Calculated properties

Crystal & Space group & Functional & Volume [Å³ per atom] \\
\hline
BeZnSeTe & P3m1, No. 156 & RPBE & 25 \\
In4AsSb3 & Amm2 & PBE & 35 \\